First-principles data

hydroxylated α-quartz SiO2(10-10) with 7.6 vicinal silanols nm⁻², etch step (*O)2SiF2 + H2O(g) → (*O)SiF2(OH) + *OH (H2O breaking the Si-O back bond; once the site has reacted with 1 HF), 1.31 nm² cell by RPBE//r²SCAN+rVV10 (remark: not checked against measurements) → initial-state adsorption energy Ead (negative for binding) -0.33 eV, product energy relative to the separated reactants -0.09 eV